Simulation summary

SrCuZnAs2 [I-4m2]; PET-MAD-S 1.6 (machine-learned potential) (remark: without LO-TO splitting); highest zone-center phonon 206 cm-1
ordered Sc0.75In0.25N [Pm-3m], +2% equibiaxial strain in (001), other strain components zero; DFT-LDA; theoretical smallest direct gap 0.605 eV
V4W [R-3m]; PET-OMat-S (machine-learned potential); lowest optical phonon at the zone centre (negative if imaginary) 164.5 cm⁻¹
Kr [P6_3/mmc]; SOGGA (remark: doubtful); hole mass (harmonic mean over directions) 3.217 m_e
A15 Nb3Au, uniaxial strain ∥ [001]: +0.75%; PET-OMat-S (machine-learned potential); energy relative to the unstrained cell 0.646 meV/atom; uniaxial stress, positive in tension 1.532 GPa
AuNi2IO6 [R3]; vdW-DF2 (remark: doubtful: it includes the strain energy of another functional's geometry); formation energy -0.46 eV/atom
ψ-Au3In2, (10-10) biaxial strain, ε = -0.8%; r2SCAN meta-GGA; density of states within about 0.2 eV of the Fermi level 0.259 states/eV per atom; energy relative to the unstrained cell -0.165 meV/atom; mean in-plane stress, positive in tension -0.068 GPa
HfNbSe2Te2 [P3m1]; HSE06 hybrid DFT; theoretical band gap 0.00 eV